DFT results

When SnSiO4 (Pnc2, no. 30) is calculated with DFT-PBEsol, the static dielectric constant is 16.4.
We ran PET-OMat-S (machine-learned potential) on Ta4Nb2N3 (Cm, no. 8) (biaxial ε∥ = -1%, (001) plane) and found that its volume is 13.4 Å³ per atom.
We ran rev-vdW-DF2 on V2O5 (I4/mmm, no. 139) and found that its density of states within about 0.2 eV of the Fermi level is 0.311 states/eV per atom.
We ran DFT-PBE on Li8PbO6 (R-3, no. 148) (+1.6% [0001] uniaxial strain, lateral dimensions fixed) and found that its calculated band gap is 2.46 eV.
We ran DFT (LDA) on LaMn4Al8 (I4/mmm, no. 139) and found that its magnetic moment is 0.70 μB per atom.
We ran AM05 on Ti3CoPd2Ge3 (Amm2, no. 38) ([100] axis strained uniaxially by +1%) and found that its density of states within about 0.2 eV of the Fermi level is 0.773 states/eV per atom.
We ran DFT-PBEsol on Fe3Co8Pd (P2/m) (-1% biaxial strain in the (010) plane) and found that its density of states within about 0.4 eV of the Fermi level is 1.112 states/eV per atom, its spin polarisation near the Fermi level is -42.79 %, its largest spin moment on one atom is 2.603 μB, its energy relative to the unstrained cell is 1.848 meV/atom and its mean in-plane stress, positive in tension is -2.642 GPa.
We ran DFT-r2SCAN on Ba3CaBr8 (Pm-3m, no. 221) and found that its formation energy is -2.57 eV per atom.
When IrNi (P4/mmm, no. 123) (constrained to the CoNi lattice) is calculated with DFT-r2SCAN, the shear modulus (Hill average) is 233.0 GPa, the Young's modulus (Hill average) is 621.2 GPa, the elastic constant C11 is 1138 GPa, the elastic constant C12 is 412.7 GPa, the elastic constant C13 is 474.9 GPa and the elastic constant C33 is 705.6 GPa.
When LiMn2O3 (C2/c, no. 15) is calculated with DFT-r2SCAN (remark: not the ground state), the magnetic moment is 1.50 μB per atom.
We ran PET-OMat-S (machine-learned potential) on half-Heusler CuCdSb and found that its lowest optical phonon at the zone centre (negative if imaginary) is 98.06 cm⁻¹.
We ran DFT-PBEsol on WMoP2Br2 (P-6m2, no. 187) (constrained to the WMoP2Cl2 lattice) and found that its density of states within about 0.2 eV of the Fermi level is 0.763 states/eV per atom.
We ran DFT-PBE on TlCu2TaS4 (Ama2, no. 40) (biaxial ε∥ = -1.2%, (001) plane) and found that its calculated smallest direct gap is 1.593 eV.
When Ge4SSe3 (Pm) (at 1 GPa) is calculated with rev-vdW-DF2 (remark: doubtful), the hole mass (harmonic mean over directions) is 0.425 m_e.
When Sn6C5Ge (P3m1) is calculated with SevenNet-0 (machine-learned potential), the shear modulus (Hill average) is 44.71 GPa, the Young's modulus (Hill average) is 118.8 GPa, the elastic constant C11 is 207.7 GPa, the elastic constant C12 is 92.40 GPa, the elastic constant C13 is 77.52 GPa and the elastic constant C33 is 150.2 GPa.
When Hf4CN3 (Cmmm, no. 65) (biaxial ε∥ = +0.5%, (001) plane) is calculated with PET-MAD-S 1.6 (machine-learned potential), the energy relative to the unstrained cell is 0.840 meV/atom and the mean in-plane stress, positive in tension is 2.252 GPa.
We ran DFT-PBE on Sc4In3N7 (R3m, no. 160) and found that its electron effective mass is 0.53 electron masses.
When CuCd (Pm-3m, no. 221) (biaxial ε∥ = +1%, (001) plane) is calculated with optB88-vdW, the lowest optical phonon at the zone centre (negative if imaginary) is 144.3 cm⁻¹.
When GaAlNP (Pmm2, no. 25) (biaxial ε∥ = +2%, (001) plane) is calculated with DFT (LDA), the volume is 15.1 Å³ per atom.
We ran DFT-PBEsol on trirutile-type MgTa2O6 (under 12 GPa) and found that its hole mass (harmonic mean over directions) is 1.824 m_e.
When WMo2N3 (P-6m2) is calculated with DFT-PBE, the volume is 10.1 Å³ per atom.
We ran DFT-PBEsol on NaCu3O2 (R-3m, no. 166) (under 2.5 GPa) (remark: doubtful) and found that its electron effective mass is 3.81 electron masses.
When BaSrZr2O6 (Amm2, no. 38) (biaxial ε∥ = -1%, (001) plane) is calculated with rigid-ion Morse (force field) (remark: doubtful), the energy relative to the unstrained cell is 3.169 meV/atom and the mean in-plane stress, positive in tension is -3.550 GPa.
We ran DFT-PBEsol on NaPdPSe4 (I4/mcm) and found that its lattice constant a is 7.458 Å, its lattice constant c is 12.99 Å, its density is 4.377 g/cm³, its mean distance to the nearest neighbour is 2.391 Å, its shortest distance from Pd to its first shell of neighbours is 2.443 Å and its longest distance from Pd to its first shell of neighbours is 2.443 Å.